{"formula": "hydrogen-passivated silicon (110) surface outside the reaction site", "case": "reaction GeCl4(g) → GeCl3* + Cl* (dissociative adsorption) at two top atoms that surface each other across a trough (bare Si and bare Si), lateral cell area of 1.25 nm²", "xc": "r²SCAN+rVV10", "remark": "not checked against measurements", "adsorption energy before reaction (negative if bound) [eV]": -0.35, "reaction energy (from the separated reactants to the product) [eV]": -2.94}
{"formula": "ZrO2:Tm (Pca2₁, 12.5% cation-site substitution, 3.12% of O sites vacant for charge balance)", "case": "at zero stress, single quasirandom Zr28Tm4O62 supercell without domain walls, tensor axes: 1 long axis, 3 along P (P = 0 in fluorite)", "xc": "r²SCAN+rVV10", "remark": "not checked against measurements", "elastic constant C11 [GPa]": 344, "elastic constant C22 [GPa]": 389, "elastic constant C33 [GPa]": 383, "elastic constant C23 [GPa]": 135, "elastic constant C13 [GPa]": 110, "elastic constant C12 [GPa]": 140}
{"formula": "Sb + Ba system (two neutral atoms in free space)", "case": "state: lowest found, energy reference: free atoms", "xc": "scalar-relativistic MP2", "remark": "not checked against measurements", "interaction energy (0.45 Å apart) [eV]": 5095.5, "interaction energy (0.5 Å apart) [eV]": 3750.0, "interaction energy (0.6 Å apart) [eV]": 2076.0, "interaction energy (0.7 Å apart) [eV]": 1244.1, "interaction energy (0.8 Å apart) [eV]": 793.8, "interaction energy (0.9 Å apart) [eV]": 509.2}
{"formula": "amorphous indium gallium zinc oxide with an atomic ratio of In:Ga:Zn = 1:2:1", "case": "Ga atom (neighbours O at 1.83, 1.87 and 1.90 Å; H at 1.55 Å; nearest metal Ga at 3.16 Å; 1.55 Å from the defect) at an O vacancy holding two H (charge 0; as two H on metals; the missing O was bonded to 1 In, 2 Ga and 1 Zn; nearest metals Ga at 1.8 Å, Ga at 2.1 Å, In at 2.1 Å, Zn at 2.6 Å and Zn at 3.6 Å)", "xc": "DFT-r2SCAN", "remark": "such values missed their lab check; a learned potential made the glass", "quadrupole coupling C_Q of ⁷¹Ga [MHz]": -21.8, "field-gradient asymmetry η": 0.20}
{"formula": "Hf0.5Zr0.5O2:(Lu,Ta) in the polar Pca2₁ phase, on 6.25% and 6.25% of cation sites respectively", "case": "zero stress, one Hf14Zr14Lu2Ta2O64 SQS supercell, coherent switching, oxygen moving across the cation planes, Pbcm pathway", "xc": "r²SCAN+rVV10", "remark": "this method missed its lab check; real films switch at far lower fields", "intrinsic coercive field from the path's steepest slope (forward) [MV/cm]": 16.0, "intrinsic coercive field from the path's steepest slope (backward) [MV/cm]": 15.9}
{"formula": "amorphous indium gallium zinc oxide with an atomic ratio of In:Ga:Zn = 1:3:6", "case": "O atom (neighbours Ga at 1.92 Å (which has 5 O), Zn at 1.96 Å (4 O), Zn at 1.97 Å (5 O), Zn at 2.09 Å (5 O)), defect-free quenched configuration #2, spectral broadening 1 eV, measured ZnO peak used as the energy calibration standard", "xc": "r²SCAN with a full core hole", "remark": "not checked against measurements; a learned potential made the glass", "peak cross-section of the O K-edge absorption (1st of 4 peaks) [Mb]": 0.85, "peak cross-section of the O K-edge absorption (2nd of 4 peaks) [Mb]": 1.06, "peak cross-section of the O K-edge absorption (3rd of 4 peaks) [Mb]": 0.54, "peak cross-section of the O K-edge absorption (4th of 4 peaks) [Mb]": 0.38}
{"formula": "OH⁻ attack on Si(SiH3)3–Br (molecular model of silicon after a halogen etch) in water with rupture of the Si–Br bond", "case": "extra explicit H2O: 3, etchant: 1 mol/L, pathway: direct, no adduct", "xc": "ωB97M-V/SMD//B3LYP-D4", "remark": "this method missed its lab check; no saddle was found, so a constrained structure stands in for it; in ωB97M-V/SMD it lies below a neighboring minimum, so is no barrier from that side", "Gibbs energy of the transition state relative to the separated reactants (Si-O forms, Si-Br breaks and H transfer, 25 °C) [kJ/mol]": 30.7}
{"formula": "HfO2/SiO2 on Si(001) (model 2)", "case": "mean line of the regular Si atoms inside the amorphous SiO2 on the channel's upper face in a stack", "xc": "r²SCAN ΔSCF on HSE06 geometries", "remark": "one small model of the interface; the frozen core made Si's shifts 12% too large in test molecules; includes this model's interface dipole", "core-level Si 2p binding-energy shift (relative to the mean line inside the Si) [eV]": 4.13}
{"formula": "clean (110) surface of tungsten", "case": "surface W atom (bonded to 10 W, and to I of the adsorbate; level with the adsorbate-free surface's top heavy atom; one of 4 alike) beside intact adsorbed HfI4, coverage = 0.88/nm2", "xc": "r²SCAN+rVV10", "remark": "partly dissociated, with a bond stretched by over 18%", "shortest bond length W-W [Å]": 2.69, "longest bond length W-W [Å]": 3.21, "bond length W-I (to the adsorbate) [Å]": 2.89}
{"formula": "IrH(PF3)4(ads) → IrH(PF3)3(ads) + PF3(ads) on mixed-terminated (Al/Ir) IrAl(110)", "xc": "r²SCAN+rVV10//rev-vdW-DF2", "remark": "this method puts whole depositions too far uphill", "reaction energy (each species adsorbed separately) [eV]": -3.79}
{"formula": "wurtzite-type Al0.75Sc0.25N with boron substituted on 8.33% of the cation sites", "case": "(0001) epitaxial film, biaxial strain of +2%, alloy modelled by one Al32Sc12B4N48 SQS, spatially uniform P reversal passing through hexagonal BN-like layers", "xc": "HSE06 on r²SCAN+rVV10 geometries", "remark": "not checked against measurements", "switching barrier [meV per formula unit]": 144.4}
{"formula": "a-InGaZnO4 (low density, 4.75 g/cc)", "case": "Ga atom (bonded to 4 O at 1.81 to 1.86 Å), no defects, quench #4", "xc": "r²SCAN with semicore states", "remark": "such values missed their lab check; a learned potential made the glass", "quadrupole coupling C_Q of ⁷¹Ga [MHz]": 19.1}
{"formula": "am-In2O3", "case": "In atom (bonded to 6 O at 2.14 to 2.32 Å), no defects, quench #2", "xc": "DFT-r2SCAN", "remark": "such values missed their lab check, which had only other elements; a learned potential made the glass; the sign means little, as η is near 1", "quadrupole coupling C_Q of ¹¹⁵In [MHz]": 109, "field-gradient asymmetry η": 0.91}
{"formula": "amorphous indium gallium zinc oxide with an atomic ratio of In:Ga:Zn = 1:1:4", "case": "O atom (bonded to 1 Ga and 3 Zn at 1.82 to 2.13 Å), no defects, quench #3", "xc": "DFT-r2SCAN", "remark": "such values missed their lab check; a learned potential made the glass; the sign means little, as η is near 1", "quadrupole coupling C_Q of ¹⁷O [MHz]": 2.72, "field-gradient asymmetry η": 0.96}
{"formula": "bond-breaking step RhCl(PF3)2* → Rh(PF3)2* + Cl* on chlorine-precovered rhodium (111), 2.5 Cl nm⁻²", "case": "lateral cell area: 1.57 nm²", "xc": "r²SCAN+rVV10//rev-vdW-DF2", "remark": "the same calculation in rev-vdW-DF2 missed its lab check on clean surfaces' barriers; the slab's lower magnetic state isn't used", "energy of the transition state relative to the gas-phase reactant [eV]": -3.61, "energy of the transition state less that on the clean surface, both relative to the gas [eV]": 0.05}
{"formula": "cubic BN", "sg": "F-43m, no. 216", "case": "boron vacancy (VB), charge 0, spin 3/2, about Td symmetry, nucleus: N with 3 B at 1.52 Å, with the most spin, mean of 4 alike", "xc": "DFT-HSE06", "net p spin on the atom (in its PAW sphere) [electrons]": 0.436}